r2SCAN with HSE06 band edges gives substitutional N on the S site (N_S) in Li₃BS₃ (Pnma, orthorhombic) (crystallographic site 8d, x/a = 0.08, y/b = 0.59, z/c = 0.24) a (0/+) defect level above the top of the valence band of 0.87 eV, a (0/+) defect level below the bottom of the conduction band of 3.27 eV, a (-/0) defect level above the top of the valence band of 1.65 eV and a (-/0) defect level below the bottom of the conduction band of 2.48 eV.

r²SCAN predicts that CuTaO₃ (001) (C2/m, monoclinic) (terminated by a half layer of Cu, with O beneath, from the bulk band edges) has an E_vac − E_CBM of 3.69 eV.

r²SCAN gives the (001) surface of Sr2MgGa7 (P-4m2) (ending in Sr over Ga and, on the other side, ending in Ga over MgGa) a γ_avg of 1.07 J m⁻² and a mean surface stress (f_xx + f_yy)/2 (tension positive) of 0.1 N/m.

r²SCAN gives a random substitutional alloy of Sc₃.₇₅Ti₁.₂₅Ge₃ (P6₃/mcm, hexagonal) an atomic volume of 19.0 A^3/atom.

r²SCAN predicts that beta-CaAlF₅ (001) (F-terminated, with F and Al beneath) has a position of filled surface states above the valence band edge of 0.23 eV, an empty surface state depth below E_C of 0.31 eV and an average surface stress (f_xx + f_yy)/2 (positive in tension) of 0.7 N/m.

r2SCAN+rVV10 gives AgIn₂AsS₂ (100) (I-4m2, tetragonal) (AgIn₂AsS₂-terminated, with AgIn₂AsS₂ beneath) a perpendicular relaxation of the outermost silver atoms away from the slab's central plane of -0.72 Å and a perpendicular relaxation of the outermost arsenic atoms away from the slab's central plane of 0.39 Å.

r2SCAN with HSE06 band edges predicts that the H self-interstitial (Hᵢ) in B1 KH (remark: further charges may be stable) has a (-/+) defect level above the top of the valence band of 3.03 eV and a (-/+) defect level below the bottom of the conduction band of 1.46 eV.

r2SCAN+U predicts that a random substitutional alloy of GdSc₀.₃₇₅Ti₀.₆₂₅O₃ (Pnma, orthorhombic) has a formation energy from the elements of -3.67 eV atom⁻¹.

r2SCAN with HSE06 band edges gives an interstitial Cu atom (Cuᵢ) in zinkosite (ZnSO₄) (in the growth limit that most favours this defect) (remark: further charges may be stable; By its imaginary polar vibration the perfect crystal would distort at 0 K, and these numbers are for the undistorted form) a midgap formation energy of 1.43 eV.

r²SCAN predicts that a dilute Ga solute in Cu2HgSnS4 (I-42m) (remark: it replaces Sn) has a ΔH_sol at saturation of 0.22 eV and a solute relaxation volume of -11.4 Å³ per solute atom.

r2SCAN+rVV10 with HSE06 band edges predicts that a Tb vacancy (V_Tb) in BaTb₂S₄ (Pnma, orthorhombic) (4c (0.07, 0.25, 0.39)) (remark: further charges may be stable; 4f levels left out) has a (+/3+) defect level above the top of the valence band of 0.20 eV, a (+/3+) defect level below the bottom of the conduction band of 2.38 eV, a (-/+) defect level above the top of the valence band of 0.87 eV, a (-/+) defect level below the bottom of the conduction band of 1.71 eV, a (2-/-) defect level above the top of the valence band of 1.18 eV and a (2-/-) defect level below the bottom of the conduction band of 1.40 eV.

r²SCAN gives WMo₃ (111) (Fm-3m, cubic) (Mo-terminated, with Mo and W beneath) a work function φ of 4.06 eV.